tetragonal V2YLaO8 in I-4, #82, ε_biax = -3% in the (100) plane, all other strains zero; HISS; calculated electronic band gap 5.11 eV
rhombohedral vanadium disulfide in R-3m, #166, in the unit cell of NbS2; rVV10; DOS within ~0.2 eV of EF 0.460 states/eV per atom; avg. Fermi velocity vF 1.222 10⁵ m/s; DOS spin polarization near EF 81.92 %; highest spin magnetic moment among all atomic sites 1.053 μB
monoclinic GaMoOCl4 in C2, #5; hybrid DFT (HSE06) (remark: doubtful: it includes the strain energy of another functional's geometry); enthalpy of formation -1.12 eV per atom
hexagonal Al9Cu2Sr in P6/mmm, #191; DFT (r2SCAN); DOS within ~0.4 eV of EF 0.387 states/eV per atom